{"compound": "monoclinic Cu3Ni2Co2", "space_group": "C2/m, no. 12", "method": "BEEF-vdW", "electronic DOS in a window of about ±0.4 eV centered on the Fermi energy [states/eV per atom]": 0.906, "spin polarisation in the vicinity of the Fermi level [%]": -62.19, "largest local magnetic moment (spin contribution) [Bohr magnetons]": 1.622}
{"compound": "tetragonal Zr8C4O", "space_group": "P-4m2, no. 115", "method": "r²SCAN+SOC", "electronic DOS in a window of about ±0.4 eV centered on the Fermi energy [states/eV per atom]": 0.475}
{"compound": "MnNi6Zn", "space_group": "P-6m2", "method": "vdW-DF-C09", "electronic DOS in a window of about ±0.4 eV centered on the Fermi energy [states/eV per atom]": 1.185, "spin polarisation in the vicinity of the Fermi level [%]": -9.18, "largest local magnetic moment (spin contribution) [Bohr magnetons]": 2.818}
{"compound": "tetragonal GaSrBa2O", "space_group": "P4/mmm, no. 123", "method": "HISS", "electronic DOS in a window of about ±0.4 eV centered on the Fermi energy [states/eV per atom]": 0.484, "modulus of rigidity (Hill average) [GPa]": 23.74, "polycrystalline Young's modulus (Hill) [GPa]": 58.72, "c11 [GPa]": 62.05, "c12 [GPa]": 12.35, "c13 [GPa]": 29.86}
{"compound": "monoclinic InCu2Se2S", "space_group": "Cc, no. 9", "system": "neutral S_Se center (next to 2 Cu and 2 In), 36 atoms per supercell", "method": "hybrid DFT (HSE06)", "electronic DOS in a window of about ±0.4 eV centered on the Fermi energy [states/eV per atom]": 0.393}
{"compound": "orthorhombic ZnCo2Y6", "space_group": "Immm, no. 71", "system": "Mn_Co center (9-fold site), 1 out of 8", "method": "r²SCAN+rVV10", "electronic DOS in a window of about ±0.4 eV centered on the Fermi energy [states/eV per atom]": 0.951, "spin polarisation in the vicinity of the Fermi level [%]": -16.82, "M_tot per cell [Bohr magnetons]": 3.225, "largest local magnetic moment (spin contribution) [Bohr magnetons]": 3.349}
{"compound": "trigonal MoP (molybdenum phosphide)", "space_group": "P3m1, no. 156", "system": "Al_Mo center, 1 out of 18", "method": "HISS", "electronic DOS in a window of about ±0.4 eV centered on the Fermi energy [states/eV per atom]": 0.295}
{"compound": "tetragonal Cu4PdY5", "space_group": "P4/mmm, no. 123", "system": "neutral V_Pd center, 40 atoms per supercell", "method": "DFT (LDA)", "electronic DOS in a window of about ±0.4 eV centered on the Fermi energy [states/eV per atom]": 0.782}
{"compound": "hexagonal Sn3Zr5N", "space_group": "P6_3/mcm, no. 193", "system": "neutral V_Zr center (17-fold site), 36 atoms per supercell", "method": "HISS", "electronic DOS in a window of about ±0.4 eV centered on the Fermi energy [states/eV per atom]": 0.423}
{"compound": "HfMo3Se2Te6", "space_group": "P3m1", "system": "Cl substituting for Te (site 5 of 6), 1 in 24", "method": "r²SCAN+rVV10", "electronic DOS in a window of about ±0.4 eV centered on the Fermi energy [states/eV per atom]": 0.325}
{"compound": "tetragonal Al5Ti2", "space_group": "I4/mmm, no. 139", "method": "v2-sregTM", "electronic DOS in a window of about ±0.4 eV centered on the Fermi energy [states/eV per atom]": 0.688}
{"compound": "tetragonal ordered Hf0.5Ti0.5Ir2Zn", "space_group": "P4/mmm, no. 123", "system": "neutral V_Hf center, 32 atoms per supercell", "method": "r²SCAN+SOC", "electronic DOS in a window of about ±0.4 eV centered on the Fermi energy [states/eV per atom]": 0.312}